First-principles data

Calculations on (2/3 ML I + 1/3 ML H)/Si(111) under an applied strain of −0.5% with PBEsol yield a grafting energy E_graft of -0.435 eV per site.
With PBEsol, we obtain for germanium (111) functionalized with a 2:1 mixed monolayer of CF3 and antimony a grafting energy E_graft of 0.277 eV per site.
Calculations on ⅔ F + ⅓ As on Ge(111) at +3% strain with VASP (PBE) yield a grafting energy E_graft of -0.199 eV per site.
With PBEsol, we obtain for +0.5% strained Ge(111) with a mixed 2:1 CH3/H termination a grafting energy E_graft of 0.305 eV per site.
With our DFT code (LDA), we obtain for CN/3C-SiC(111) (C face, ε = −0.5%) a grafting energy E_graft of 0.703 eV per site, an ionization potential of 11.5 eV and an electron affinity (EA) of 10.2 eV.
Calculations on the (111) diamond surface with 2/3 ML F and 1/3 ML N coverage at a strain of −1% with PBEsol yield a grafting energy E_graft of 1.03 eV per site.
Calculations on the Si-terminated 3C-SiC(111) surface fully covered with Cl, F and H in a 1:1:1 ratio (ε = +3%) with our DFT code (LDA) yield a grafting energy E_graft of -0.680 eV per site and an ionization potential of 6.86 eV.
Calculations on the (111) silicon face of cubic SiC strained by +2.5% with two-thirds of its sites occupied by fluorine and the rest by chlorine with PBEsol yield a grafting energy E_graft of -0.963 eV per site.
With VASP (PBE), we obtain for the C-terminated 3C-SiC(111) surface functionalized with a 1:1:1 CN/F/H monolayer at a strain of −0.5% a grafting energy E_graft of 0.685 eV per site.
Calculations on the 1:1:1 Br/CN/F-terminated Si(111) surface (ε = −2%) with VASP (PBE) yield a grafting energy E_graft of -0.488 eV per site, an ionization potential of 6.85 eV and an electron affinity (EA) of 6.49 eV.
With PBEsol, we obtain for ⅓ CH3 + ⅓ Cl + ⅓ H on Si(111) at +3% strain a grafting energy E_graft of -0.141 eV per site.
With VASP (PBE), we obtain for the C-terminated 3C-SiC(111) surface fully covered with H, N and SiH3 in a 1:1:1 ratio (ε = +2%) a grafting energy E_graft of -0.319 eV per site, an ionization potential of 5.18 eV and an electron affinity (EA) of 3.94 eV.
Calculations on ⅔ CH3 + ⅓ SiH3 on Si(111) at −3% strain with PBEsol yield a grafting energy E_graft of 0.290 eV per site.
With PBEsol, we obtain for the 1:1:1 As/CN/P-terminated Ge(111) surface (ε = +0.5%) a grafting energy E_graft of 0.298 eV per site.
Calculations on germanium (111) functionalized with a 2:1 mixed monolayer of hydrogen and SH with PBEsol yield a grafting energy E_graft of -0.117 eV per site.
With our DFT code (LDA), we obtain for ⅓ Cl + ⅓ H + ⅓ SiH3 on Si(111) at +1% strain a grafting energy E_graft of -0.316 eV per site, an ionization potential of 5.07 eV and an electron affinity (EA) of 4.67 eV.